First-principles data

defect chalcopyrite ZnAl₂Se₄ by an optimally tuned hybrid (PBE-based) -> tuned short-range exact-exchange admixture 37.1 %, mean-square spread of the Wannier orbital chosen for optimal tuning 2.44 Å²
Ruddlesden-Popper Sr₂TiO₄ (I4/mmm) by an optimally tuned hybrid (PBE-based) -> tuned short-range exact-exchange admixture 23.2 %, mean-square spread of the Wannier orbital chosen for optimal tuning 1.32 Å²
Sn2TeO7 (C2221) by an optimally tuned hybrid (PBE-based) -> tuned short-range exact-exchange admixture 26.3 %, mean-square spread of the Wannier orbital chosen for optimal tuning 0.91 Å²
NaYTiO4 (P-421m) by an optimally tuned hybrid (PBE-based) -> tuned short-range exact-exchange admixture 25.4 %, mean-square spread of the Wannier orbital chosen for optimal tuning 1.25 Å²
Ge1 Na2 O6 Te1 (R3) by an optimally tuned hybrid (PBE-based) -> tuned short-range exact-exchange admixture 27.1 %, mean-square spread of the Wannier orbital chosen for optimal tuning 0.86 Å²
Y2TiSnO7 (Imma) by an optimally tuned hybrid (PBE-based) -> tuned short-range exact-exchange admixture 22.5 %, mean-square spread of the Wannier orbital chosen for optimal tuning 1.18 Å²
Ba2 Ca1 O6 (C2/c) by an optimally tuned hybrid (PBE-based) -> tuned short-range exact-exchange admixture 36.8 %, mean-square spread of the Wannier orbital chosen for optimal tuning 1.86 Å²
Cu3 K3 S1 Se2 (Cmcm) by an optimally tuned hybrid (PBE-based) -> tuned short-range exact-exchange admixture 39.9 %, mean-square spread of the Wannier orbital chosen for optimal tuning 2.49 Å²